formula  symmetry  system  functional  remark  anisotropic component (A∥ − A_iso)/2 of the ⁹¹Zr hyperfine tensor [MHz]
monoclinic ZrO2  -  tantalum incorporated on the zirconium sublattice next to yttrium incorporated on the zirconium sublattice, charge -1, spin 1/2, about C1 symmetry, nucleus: Zr with 7 O at 2.01 to 2.31 Å, 3.93 Å from the atom with the most spin  PBEsol on HSE06 geometries  hardly checked against measurements for such a metal; the isotropic part lacks core polarization  1.70
ordered Hf0.5Zr0.5O2  Pc, no. 7  fluorine incorporated on the oxygen sublattice next to scandium incorporated on the hafnium sublattice, polar orthorhombic phase, Hf and Zr in alternate (001) planes, charge -1, spin 1/2, on the O site with 2 Hf and 1 Zr at a mean 2.11 Å, about C1 symmetry, nucleus: Zr with 6 O at 2.08 to 2.27 Å and 1 F at 2.34 Å, with the most spin  DD-PBE0 on HSE06 geometries  hardly checked against measurements for such a metal; the orbital term is left out, and may be large; the isotropic part lacks core polarization  -18.0
hexagonal La2O3  -  zirconium incorporated on the lanthanum sublattice next to a hydrogen interstitial defect, charge +1, spin 1/2, about C1 symmetry, nucleus: Zr with 5 O at 2.05 to 2.22 Å and 1 H at 2.42 Å, part of the defect, 2.42 Å from the atom with the most spin  r2SCAN on HSE06 geometries  hardly checked against measurements for such a metal; this charge is never the stable one; the orbital term is left out, and may be large; the isotropic part lacks core polarization; in a test radical the isotropic part was over 25% off the all-electron value  -18.0